compound  method  remark  log10 of the thermal desorption rate constant k_des in s⁻¹ at 200 °C  log10 of the thermal desorption rate constant k_des in s⁻¹ at 300 °C  log10 of the thermal desorption rate constant k_des in s⁻¹ at 400 °C
Ru(C2H5)Cp(CO)2 adsorbed on Ru(10-15)  detailed balance with unit sticking on rev-vdW-DF2  this method missed its lab check on binding energies  -18.2  -11.6  -7.0
cyclo[C(CHCH3)CHCHCHCH] adsorbed on Mo(110)  detailed balance with unit sticking on r2SCAN+rVV10//rev-vdW-DF2  the same calculation in rev-vdW-DF2 missed its lab check on binding energies  -25.3  -17.6  -12.3
SiBr4(ads) on hex. MoSi2(10-11) (Si-term.)  detailed balance with unit sticking on optB88-vdW//rev-vdW-DF2  the same calculation in rev-vdW-DF2 missed its lab check on binding energies  10.2  11.3  11.9